Pd₈In (I4/mmm)
functional: GGA-PBEsol
formation energy from the elements: -0.2 eV/atom

Mo₃VSe₇Te (P3m1)
functional: rVV10
formation energy from the elements: -0.5 eV/atom

KAt (Fm-3m)
functional: WC
remark: doubtful: it includes the strain energy of another functional's geometry
formation energy from the elements: -1.4 eV/atom

Ru2Al3Ga (C2)
functional: HSE
formation energy from the elements: -0.8 eV/atom

InGa3Al2N6 (R3)
functional: PET-OMat-S (machine-learned potential)
formation energy from the elements: -0.7 eV/atom

Au₂Bi₃ (P6₃/mmc)
functional: MACE-MPA-0 (machine-learned potential)
formation energy from the elements: -0.1 eV/atom

Hf₃Zn₃N (Fd-3m)
functional: vdW-DF
remark: doubtful: it includes the strain energy of another functional's geometry
formation energy from the elements: -0.8 eV/atom

TaPtSe₅ (Cmcm)
functional: r²SCAN+D3(BJ)
formation energy from the elements: -0.6 eV/atom

Mg₃Y₃CuZn₂ (P-62m)
functional: GGA-PBEsol
formation energy from the elements: -0.3 eV/atom

HfGeO₄ (P4/nbm)
functional: DFT-LDA
remark: doubtful: it includes the strain energy of another functional's geometry
formation energy from the elements: -3.0 eV/atom

TiZnGa (P-6m2)
functional: TM
remark: doubtful: it includes the strain energy of another functional's geometry
formation energy from the elements: -0.4 eV/atom

TaVWSi₆ (Fmm2)
functional: HSE
remark: doubtful: it includes the strain energy of another functional's geometry
formation energy from the elements: -0.4 eV/atom

Hf2ZrCN2 (Immm)
functional: PET-OMat-S (machine-learned potential)
formation energy from the elements: -1.6 eV/atom

CdSnO₃ (R3c)
functional: HSE
formation energy from the elements: -1.4 eV/atom

NiAu₂ (I4/mmm)
functional: r²SCAN
remark: doubtful: it includes the strain energy of another functional's geometry
formation energy from the elements: 0.1 eV/atom

Rb₂KCu₃P₂ (R-3m)
functional: HSE
formation energy from the elements: -0.4 eV/atom